## Bi at the Σ7 (111) twist grain boundary in fcc Cu, substituting on the most compressed Cu site, one solute atom per 1.16 nm²
DFT-r2SCAN results
remark: this method missed its lab check
energy of the segregated solute minus that of the solute on a substitutional site in bulk Cu: -0.04 eV